Task: estimate the B3LYP-D4/C-PCM with no outer waters result for the [Pb(C₂H₅O₇P₂)(H₂O)₃]⁻ anion in water (roughly square pyramidal, singlet, ligand bound by 2 phosphoryl O, protonated at alcohol O and phosphoryl O; ligand, in any protonation state: 1-hydroxyethane-1,1-diphosphonate).
Answer: highest harmonic wavenumber 3816 cm-1

Q: What does B3LYP-D4/C-PCM with no outer waters give for aqueous [MoO(C3H2O4)(H2O)3] (distorted octahedral, singlet, ligand bound by 2 carboxyl O; ligand, in any protonation state: malonate)?
A: The highest harmonic wavenumber is 3830 cm-1.

Q: What does B3LYP-D4/C-PCM with no outer waters give for Ir(C₂O₄)(H₂O)₄⁺ (aq) (octahedral, singlet, ligand bound by 2 carboxyl O; ligand, in any protonation state: oxalate)?
A: The highest harmonic wavenumber is 3770 cm-1.

Q: What does B3LYP-D4/C-PCM with no outer waters give for aqueous [Mo(C2H3O2)(H2O)5]²⁺ (octahedral, quartet, ligand bound by 1 carboxyl O; ligand, in any protonation state: acetate)?
A: The highest harmonic wavenumber is 3791 cm-1.

Q: What does B3LYP-D4/C-PCM with no outer waters give for [WOCl(OH)₄]2− in water (octahedral, doublet)?
A: The highest harmonic wavenumber is 3822 cm-1.

Task: estimate the B3LYP-D4/C-PCM with no outer waters result for [MoO₂(C₂HO₄)₂(C₂H₂O₄)] dissolved in water (distorted octahedral, singlet, ligand bound by 4 carboxyl O, protonated at carboxyl O ×4; ligand, in any protonation state: oxalate).
Answer: highest harmonic wavenumber 3676 cm-1

Q: What does B3LYP-D4/C-PCM with no outer waters give for aqueous [CrO2(C4H5O6)(OH)] (tetrahedral, singlet, ligand bound by 1 alcohol O, protonated at alcohol O and carboxyl O ×2; ligand, in any protonation state: L-tartrate)?
A: The highest harmonic wavenumber is 3792 cm-1.

Q: What does B3LYP-D4/C-PCM with no outer waters give for Ti(C₂O₄)(H₂O)₄⁺ (aq) (octahedral, doublet, ligand bound by 2 carboxyl O; ligand, in any protonation state: oxalate)?
A: The highest harmonic wavenumber is 3814 cm-1.

Task: estimate the B3LYP-D4/C-PCM with no outer waters result for the aqueous species Hf(C₄H₄O₅)(H₂O)₅²⁺ (dodecahedral, singlet, ligand bound by 1 alcohol O and 2 carboxyl O, protonated at carboxyl O; ligand, in any protonation state: L-malate).
Answer: highest harmonic wavenumber 3821 cm-1

Task: estimate the B3LYP-D4/C-PCM with no outer waters result for [CrO₃(H₃PO₄)] dissolved in water (tetrahedral, singlet, ligand bound by 1 phosphoryl O, protonated at phosphoryl O ×3; ligand, in any protonation state: phosphate).
Answer: highest harmonic wavenumber 3707 cm-1

Task: estimate the B3LYP-D4/C-PCM with no outer waters result for Hf(C₆H₄O₂)(OH)(H₂O)₄⁺ (aq) (pentagonal bipyramidal, singlet, ligand bound by 2 phenolic O; ligand, in any protonation state: catecholate).
Answer: highest harmonic wavenumber 3826 cm-1

Q: What does B3LYP-D4/C-PCM with no outer waters give for aqueous [Mn(C2H3O2)(H2O)5]²⁺ (octahedral, quintet, ligand bound by 1 carboxyl O; ligand, in any protonation state: acetate)?
A: The highest harmonic wavenumber is 3820 cm-1.

Task: estimate the B3LYP-D4/C-PCM with no outer waters result for aqueous [NiCl(H2O)5]²⁺ (octahedral, doublet) (remark: spin-contaminated).
Answer: highest harmonic wavenumber 3787 cm-1